Simulation summary

Within ωB97M-V/SMD//B3LYP-D4 with no outer waters, aqueous [Fe(NH3)(OH)(H2O)4]²⁺ (octahedral, sextet) is found to have a Wiberg bond order of the Fe–NH3 bond of 0.30, a Fe–hydroxido Wiberg BO of 0.70, a smallest Wiberg bond order among the Fe–OH2 bonds of 0.15 and a max. WBI(Fe–OH2) of 0.21.

aqueous [Fe(NH3)6]³⁺ (octahedral, doublet) was studied in ωB97M-V/SMD//B3LYP-D4 with no outer waters, where its Wiberg bond order of the Fe–NH3 bond equals 0.39.